Calculated properties

Ba4SSe3 [Cmmm], +1.2% biaxial strain in the (100) plane | r2SCAN | longest distance from Ba to its first shell of neighbours: 3.372 Å | strain normal to the (100) plane: -0.845 %
BaAg2TiF8 [P2/m], P = 8 GPa | r2SCAN | longest distance from Ba to its first shell of neighbours: 2.716 Å | change in volume: -14.18 %
Ba4Y3LuO10 [Cm], (010) biaxial strain, ε = -1% | r2SCAN | longest distance from Ba to its first shell of neighbours: 2.940 Å | strain normal to the (010) plane: 0.974 %
BaBi2O4 [C2/m], (100) biaxial strain, ε = +2.4% | r2SCAN+D3(BJ) | longest distance from Ba to its first shell of neighbours: 3.001 Å | strain normal to the (100) plane: -1.117 %
BaCu4As2 [Cmmm], (100) biaxial strain, ε = +2.4% | r2SCAN | longest distance from Ba to its first shell of neighbours: 3.852 Å | strain normal to the (100) plane: -1.449 %
BaSrCaFeO5 [Imm2], P = 4 GPa | PBEsol | longest distance from Ba to its first shell of neighbours: 2.856 Å | change in volume: -3.067 %
Ba2MgIn3 [Cm], at 1 GPa | r2SCAN | longest distance from Ba to its first shell of neighbours: 4.397 Å | change in volume: -2.954 %
BaIn2 [Imma], (001) biaxial strain, ε = -0.75% | r2SCAN | longest distance from Ba to its first shell of neighbours: 4.376 Å | strain normal to the (001) plane: 0.635 %
Ba3Mg2As4 [C2/m], P = 1.5 GPa | r2SCAN | longest distance from Ba to its first shell of neighbours: 3.606 Å | change in volume: -3.249 %
BaCF [C2/m], +2.4% biaxial strain in the (001) plane | r2SCAN | longest distance from Ba to its first shell of neighbours: 3.022 Å | strain normal to the (001) plane: -2.241 %
BaCaGa4O8 [Imm2], P = 10 GPa | r2SCAN | longest distance from Ba to its first shell of neighbours: 2.914 Å | change in volume: -8.399 %
BaZnTe2O7 [Ama2], (001) biaxial strain, ε = -3% | HSE06 | longest distance from Ba to its first shell of neighbours: 2.928 Å | strain normal to the (001) plane: 1.217 %
BaSr2CaO4 [Cmmm], (001) biaxial strain, ε = -2.4% | r2SCAN | longest distance from Ba to its first shell of neighbours: 2.674 Å | strain normal to the (001) plane: 1.848 %
BaCu3O4 [Cmmm], +3% biaxial strain in the (010) plane | r2SCAN | longest distance from Ba to its first shell of neighbours: 2.866 Å | strain normal to the (010) plane: -1.428 %
BaSr3Co2Pd2N2 [Fmmm], (010) biaxial strain, ε = -0.5% | r2SCAN | longest distance from Ba to its first shell of neighbours: 2.817 Å | strain normal to the (010) plane: 0.279 %
Ba3Ti2O7 [Fmm2] | r2SCAN | longest distance from Ba to its first shell of neighbours: 2.939 Å
BaSrAg4Ge2Si2 [Amm2], (001) biaxial strain, ε = +4.5% | r2SCAN | longest distance from Ba to its first shell of neighbours: 3.562 Å | strain normal to the (001) plane: -3.724 %
Ba3Sr3As2PBr3 [Cm], (010) biaxial strain, ε = +3.6% | r2SCAN | longest distance from Ba to its first shell of neighbours: 3.638 Å | strain normal to the (010) plane: -2.081 %
Ba2Au2Sn [Immm], (100) biaxial strain, ε = -1.5% | r2SCAN | longest distance from Ba to its first shell of neighbours: 4.153 Å | strain normal to the (100) plane: 1.489 %
Ba2V3O9 [P2_1], (001) biaxial strain, ε = -0.5% | r2SCAN | longest distance from Ba to its first shell of neighbours: 3.195 Å | strain normal to the (001) plane: 0.307 %
BaIn2TeSe3 [C2], -2% biaxial strain in the (100) plane | r2SCAN | longest distance from Ba to its first shell of neighbours: 3.576 Å | strain normal to the (100) plane: 1.256 %
Ba5P4 [Cmce], -1.5% biaxial strain in the (001) plane | r2SCAN | longest distance from Ba to its first shell of neighbours: 3.997 Å | strain normal to the (001) plane: 0.890 %
Ba2MgInZn2Ga4 [C222], (001) biaxial strain, ε = -1% | r2SCAN | longest distance from Ba to its first shell of neighbours: 3.618 Å | strain normal to the (001) plane: 0.669 %
BaAs3 [C2/m], (001) biaxial strain, ε = +1.6% | r2SCAN | longest distance from Ba to its first shell of neighbours: 3.806 Å | strain normal to the (001) plane: -1.275 %
Ba4SiGeS4Se4 [Pm], +0.75% strain applied along the [010] axis | r2SCAN | longest distance from Ba to its first shell of neighbours: 4.148 Å | mean transverse strain: -0.191 %
Ba2Sr3Pd [Immm], -2.4% biaxial strain in the (001) plane | r2SCAN | longest distance from Ba to its first shell of neighbours: 4.890 Å | strain normal to the (001) plane: 1.782 %
BaSiP2O8 [C2/m], P = 3 GPa | r2SCAN | longest distance from Ba to its first shell of neighbours: 2.938 Å | change in volume: -3.568 %
Ba3As2P4N8O6 [P-1], +2.4% uniaxial strain along [001] | r2SCAN | longest distance from Ba to its first shell of neighbours: 3.270 Å | mean transverse strain: -0.561 %
Ba2GeSe4 [Ama2], (001) biaxial strain, ε = -2.4% | r2SCAN | longest distance from Ba to its first shell of neighbours: 3.945 Å | strain normal to the (001) plane: 1.862 %
BaCuBSe3 [C2/m], P = 2 GPa | HSE06 | longest distance from Ba to its first shell of neighbours: 4.146 Å | change in volume: -6.865 %
BaMg2O3 [Immm], (100) biaxial strain, ε = +0.8% | r2SCAN | longest distance from Ba to its first shell of neighbours: 2.904 Å | strain normal to the (100) plane: -0.772 %
BaCa4Te5 [C2/m], (001) biaxial strain, ε = -1.5% | PBEsol | longest distance from Ba to its first shell of neighbours: 3.352 Å | strain normal to the (001) plane: 1.032 %